First-principles data

YSc2N3 in Cmcm, -0.75% uniaxial strain along [010] by DFT-LDA => hole effective mass (harmonic mean over directions) 0.341 m_0
Ni3ZnSi in Pm-3m by DFT-LDA => theoretical band gap 0.00 eV